- Cu [Fm-3m, no. 225], ordered alloy formed by replacing 1 out of every 16 Cu atoms with S, neutral Cu15S cell with Im-3m symmetry, [110] tension, lateral contraction and shears free to relax: DFT-r2SCAN transverse strain ε⊥ orthogonal to [001] and the load under an applied tensile strain of 1% 0.2 %, transverse strain ε⊥ orthogonal to [001] and the load under an applied tensile strain of 2.5% 0.4 %, transverse strain ε⊥ orthogonal to [001] and the load under an applied tensile strain of 5% 0.9 %, transverse strain ε⊥ orthogonal to [001] and the load under an applied tensile strain of 6.2% 1.2 %, transverse strain ε⊥ orthogonal to [001] and the load under an applied tensile strain of 7.5% 1.6 %, transverse strain ε⊥ orthogonal to [001] and the load under an applied tensile strain of 8.8% 2.0 %